## α-cristobalite SiO2(101) surface with 4.9 single silanol groups per nm², band of the antisymmetric Si-O stretch of O bonded to two Si (one mode per cell) at the reacting site after the step O-H* + SiMe3(OMe) → O-SiMe2(OMe)* + CH4, in-plane cell area of 1.6 nm²
rev-vdW-DF2 results
remark: the product may have lower forms
mean length of the bonds involved in the stretch: 1.621 angstrom